First-principles data

Q: What does DFT-PBEsol give for the band of the antisymmetric Mo-Cl stretch of Cl bonded to Mo (one mode per cell) at the reacting site after the step O-H* + (O)2MoCl3* → (O)3MoCl2* + HCl (earlier: MoCl5 binds at O-H and loses Cl as HCl, then the grafted group loses Cl as HCl to another O-H) on amorphous SiO2 with 4.1 OH per nm² (1.5 nm² cell) (remark: one small patch, and a learned potential made the glass; the product may have lower forms)?
A: The mean length of the stretching bonds is 2.259 Å.